H atom in an interstitial position near the boundary between orthorhombic Hf<sub>0.5</sub>Zr<sub>0.5</sub>O<sub>2</sub>(100) and amorphous Al<sub>2</sub>O<sub>3</sub>, host a-Al<sub>2</sub>O<sub>3</sub>, depth from interface 2: 2.1 Å, bonded neighbors: 1 O at q = +1, 1 Al at q = -1 | DFT (r2SCAN) (remark: one site in one model; one charge is only metastable; the same calculation in HSE06 missed its lab check) | ε(+1/0) above the valence band of orthorhombic-phase Hf<sub>0.5</sub>Zr<sub>0.5</sub>O<sub>2</sub>: 4.77 eV
an O vacancy near the interface of orthorhombic Hf0.5Zr0.5O2(100) on amorphous SiO2, 0.3 Å into the orthorhombic Hf0.5Zr0.5O2 from interface 2 | DFT (r2SCAN) (remark: one site in one model; the defect moves or rebonds away from this site; the same calculation in HSE06 missed its lab check) | ε(+2/0) above the valence band of orthorhombic-phase Hf<sub>0.5</sub>Zr<sub>0.5</sub>O<sub>2</sub>: 3.04 eV